DFT results

Pd7SnP2 (I4/mmm, #139) / DFT (r2SCAN) / bulk modulus 169 GPa
Ba2CaAl2P4 (C2/m, #12) / r2SCAN+rVV10 / bulk modulus 52 GPa
ZrTiNb4 (P2/m, #10) / DFT (r2SCAN) / bulk modulus 137 GPa
Sn5GeSe6 (C2/m, #12) / r2SCAN+rVV10 / bulk modulus 56 GPa